In5P2AsSb2 in Cm, Si_P center, 1 in every 6 substituted by WC -> calculated gap between the highest occupied and lowest unoccupied levels 0.000 eV